DFT results

According to MS2, AgCuGa2SeSTe2 (space group P1) (remark: doubtful: it includes the strain energy of another functional's geometry) has an energy of mixing from AgCuGa2Se2Te2 and AgCuGa2S2Te2 in the C2 structure of -0.509 meV/atom.